DFT results

formula & system & functional & remark & absolute IR intensity A per cell (E-field perpendicular to the surface) [km/mol] \\
\hline
α-cristobalite SiO$_2$(101) with a single-silanol density of 4.9 nm⁻² & band of the Hf-O stretch of O bonded to Hf and Zn (mixed with the motion of the slab's own bonds; one mode per cell) at the reacting site after the step Zn-O-H* + Hf(NMe2)4 → Zn-O-Hf(NMe2)3* + HNMe2 (earlier: ZnMe2 binds at O-H and loses Me as CH4, then H2O replaces the grafted group's Me with OH, releasing CH4), cell area 1.6 nm² & rev-vdW-DF2 & not checked against measurements; the product may have lower forms; less sure, as it couples to atoms that were held & 190 \\